Simulation summary

Crystal & Symmetry & Functional & Shear modulus (Hill average) [GPa] & Young's modulus (Hill average) [GPa] & Poisson's ratio (Hill average) & Vickers hardness (empirical estimate) [GPa] & Longitudinal speed of sound in a polycrystal [km/s] & Transverse speed of sound in a polycrystal [km/s] \\
\hline
In2GaAlP4 & Cm & GFN1-xTB (tight binding) & 31.96 & 83.44 & 0.305 & 4.826 & 5.389 & 2.853 \\